When tetragonal MnFe₂CoNi (space group P4mm) is calculated with PET-OMat-S (machine-learned potential), the heat of formation is 0.0 eV atom⁻¹.

We ran DFT-r2SCAN on Sc4Sb3Se (space group Pmm2) and found that its heat of formation is -1.3 eV atom⁻¹.

When hexagonal HfSe (space group P6₃/mmc) is calculated with DFT-HSE06 (remark: doubtful: it includes the strain energy of another functional's geometry), the heat of formation is -1.2 eV atom⁻¹.

We ran DFT-HSE06 on rhombohedral Sc₄NiAu₂Ga (space group R3̄m) and found that its heat of formation is -0.7 eV atom⁻¹.

We ran DFT-r2SCAN on orthorhombic TiFePb (space group Cmcm) (remark: doubtful: it includes the strain energy of another functional's geometry) and found that its heat of formation is 0.2 eV atom⁻¹.

We ran TPSS on tetragonal Y₈AsP₃Sb₄ (space group I4/mmm) (remark: doubtful: it includes the strain energy of another functional's geometry) and found that its heat of formation is -1.4 eV atom⁻¹.

We ran PET-OMat-S+D3(BJ) (machine-learned potential) on monoclinic Cd₃Mg₃S₂Te₄ (space group Pm) and found that its heat of formation is -0.7 eV atom⁻¹.

When SrAg2AlSe4 (space group I222) is calculated with DFT (LDA) (remark: doubtful: it includes the strain energy of another functional's geometry), the heat of formation is -0.8 eV atom⁻¹.

When orthorhombic Sc₂RhCoGa₄ (space group Amm2) is calculated with DFT-r2SCAN, the heat of formation is -0.7 eV atom⁻¹.

When trigonal Ti₃VCr₂N₂ (space group P3̄m1) is calculated with N12 (remark: doubtful: it includes the strain energy of another functional's geometry), the heat of formation is -0.6 eV atom⁻¹.

When monoclinic Pb₃Sn₃Se₅Te (space group C2/m) is calculated with vdW-DF3-opt2 (remark: doubtful: it includes the strain energy of another functional's geometry), the heat of formation is -0.5 eV atom⁻¹.

We ran MACE-MPA-0 (machine-learned potential) on Nb2Mo5 (space group C2/m) and found that its heat of formation is -0.1 eV atom⁻¹.

When trigonal Ti₃W₃C₄ (space group P3m1) is calculated with optPBE-vdW, the heat of formation is -0.2 eV atom⁻¹.

When monoclinic C₁₂H₃₂N₂S₉ (space group C2) is calculated with DFT (LDA) (remark: doubtful: it includes the strain energy of another functional's geometry), the heat of formation is -0.2 eV atom⁻¹.

When tetragonal Ga₅SiTe₄ (space group I4/m) is calculated with DFT-r2SCAN, the heat of formation is -0.1 eV atom⁻¹.

When cubic FeCu₇ (space group Fm3̄m) is calculated with BEEF-vdW (remark: doubtful: it includes the strain energy of another functional's geometry), the heat of formation is 0.1 eV atom⁻¹.

When cubic IrSi₂ (space group Fm3̄m) is calculated with DFT-r2SCAN, the heat of formation is -0.5 eV atom⁻¹.

We ran optPBE-vdW on monoclinic Na₂ScSbSe₂S₂ (space group P2/m) and found that its heat of formation is -1.2 eV atom⁻¹.

When monoclinic Co₄Pd₃ (space group C2/m) (FM) is calculated with DFT-r2SCAN (remark: doubtful: it includes the strain energy of another functional's geometry), the heat of formation is 0.0 eV atom⁻¹.

We ran DFT-HSE06 on monoclinic BaZrTi₂O₇ (space group C2) and found that its heat of formation is -3.3 eV atom⁻¹.

We ran DFT-r2SCAN on SrYF5 (space group P4/mmm) and found that its heat of formation is -4.4 eV atom⁻¹.

We ran PBEsol+D3 on tetragonal BaMgSbH (space group P4/nmm) and found that its heat of formation is -0.9 eV atom⁻¹.

When orthorhombic NiPd₃Au₃Al (space group Ama2) is calculated with SevenNet-0 (machine-learned potential) (remark: doubtful: it relaxed to a cell whose proportions differ from the given one's by over 8%), the heat of formation is -0.3 eV atom⁻¹.

When rhombohedral Cs₃In₃Sb₂ (space group R3̄m) is calculated with DFT-r2SCAN, the heat of formation is -0.2 eV atom⁻¹.